Calculated properties

GGA-PBEsol run on Mn2ZrGe2 (space group I4/mmm, no. 139) finished: lowest optical phonon frequency at Γ (imaginary shown as negative) = 140.1 1/cm